Calculations on GeScSe (1 0 0) (P4/nmm) (7.3 Å film) with r2SCAN meta-GGA yield a calculated smallest direct gap of 0.495 eV.

With GW (G0W0 from PBEsol), we obtain for Al3As3Ga3PSb2 (0 1 0) (Cm) (6.1 Å film) a calculated smallest direct gap of 1.500 eV.

With HSE06 hybrid DFT, we obtain for a (110) film of CsSnS3 (about 7 Å thick, with O for the outermost S) a calculated smallest direct gap of 3.146 eV.

Calculations on ordered Mg2Si0.25Sn0.75 (Pm-3m) with r²SCAN+D3(BJ)-ATM+SOC yield a calculated smallest direct gap of 0.167 eV.